First-principles data

amorphous oxide with a metal composition of In:Ga:Zn = 1:1:2, Zn atom (bonded to 4 O at 1.91 to 1.99 Å), quenched structure 1, no defects by LAK on r²SCAN geometries (remark: such values missed their lab check; a learned potential made the glass) -> QCC C_Q for Zn-67 23.5 MHz